ordered Ba0.5Sr0.5F2 (Pmn2_1); HSE06@PBE; calculated energy band gap: 8.85 eV
AlSb (F-43m), (110) surface plane, 13.1 Å thick layer; DFT-PBEsol; nearest-neighbor distance averaged over all atoms: 2.654 angstrom; film thickness t from the outermost nuclear positions: 11.43 angstrom; minimum interatomic distance: 2.638 angstrom
CdI2-type GeI2, freestanding sheet, 4-layer slab; rev-vdW-DF2; reciprocal of the direction-averaged inverse hole effective mass: 3.714 mₑ
δ-WC, (0001) biaxial strain, ε∥ = +0.5%; DFT-PBE; density of states N(E) averaged over approximately EF ± 0.4 eV: 0.158 states/eV per atom
Cd2PCl (P3m1), (11-20) surface plane, 4.3 Å thick layer; DFT-PBEsol; IP: 5.72 eV
Ti2ZrN2O (I4mm), (110) surface plane, 8.7 Å thick layer; DFT-r2SCAN; density of states N(E) averaged over approximately EF ± 0.2 eV: 0.496 states/eV per atom
ordered Sn0.75Ge0.25 (P3m1), (11-20) surface plane, 9.1-Å-thick slab passivated with hydrogen; PET-OMat-S (machine-learned potential); γ (relative to bulk and molecular H2): 0.349 J/m²
Al2GaP2N (Imm2), (100) surface plane, 5.4 Å thick layer; AM05; calculated energy band gap: 0.17 eV
Zr2HfSe6 (R-3), freestanding sheet, 2-layer slab; PBE+D3(BJ); IP: 5.47 eV
LaSi2NbO8 (I-4m2), neutral vacancy on the Si sublattice (site 1 of 2), simulation box of 36 atoms; DFT-PBEsol; average outward relaxation of the first-neighbor shell around the defect: 0.405 angstrom; largest displacement of a host atom: 1.000 angstrom
GeS, neutral vacancy on the S sublattice in a sheet, simulation box of 32 atoms; DFT-PBEsol (remark: doubtful); electron affinity (EA): 3.86 eV
ordered AlSb0.25P0.75 (P-43m), substitutional Si on the Sb site, 1 in every 4 substituted; DFT-PBE (remark: doubtful: it includes the strain energy of another functional's geometry); substitutional energy: 1.10 eV
PtSeTe (P3m1), (11-20) surface plane, 5.9 Å thick layer; DFT-PBEsol; work function Φ: 5.08 eV
ordered W0.5Mo0.5Te2 (P-6m2), neutral vacancy on the Mo sublattice, (0001) biaxial strain ε = -1.5%, 24-atom cell, relative to the pure elements; DFT-PBE (remark: doubtful: it includes the strain energy of another functional's geometry); defect formation energy: 3.04 eV
BaGe3 (P63/mmc), (10-11) surface, 7.7 Å film; DFT-PBE; work function Φ: 3.72 eV
Al3In2P2As3 (R3m); SevenNet-l3i5 (machine-learned potential); lowest q = 0 optical phonon frequency ν_opt (minus sign if imaginary): 40.24 cm-1